{"compound": "a 4-atom Mo cluster on bare GaN(10-10)", "method": "r2SCAN+rVV10", "remark": "this method missed its lab check; reactions weren't searched for, so a lower one may exist", "ΔE (surface-bond-breaking vs lowest-energy intact configuration) [eV]": -1.27}
{"compound": "alpha-MgPd₃", "space_group": "I4/mmm, No. 139", "system": "r2SCAN-relaxed structure", "method": "HSE", "Fermi velocity averaged over the Fermi surface [×10⁵ m/s]": 6.74}
{"compound": "gaseous ZrCpH3", "system": "name: (cyclopentadienyl)trihydridozirconium", "method": "ωB97M-V//ωB97X-D3(BJ)", "remark": "not checked against measurements", "IP_vert [eV]": 9.70, "ionization energy (adiabatic, cation rearranged) [eV]": 7.26, "VEA [eV]": 0.26, "EA (adiabatic) [eV]": 0.67, "vertical detachment energy of the anion [eV]": 0.92}
{"compound": "asymmetric coincidence-site-lattice GB in bcc W, Σ = 75, 52.2°, (3 4̄ 0)/(2 1̄1 10), with C interstitial", "system": "135 sites prescreened with a machine-learned potential, this one at rank 1 from the most stable, 0.66 solute atoms per square nanometre", "method": "r²SCAN", "remark": "not checked against measurements", "segregation energy relative to the most stable bulk W site (negative = bound) [eV]": -2.72}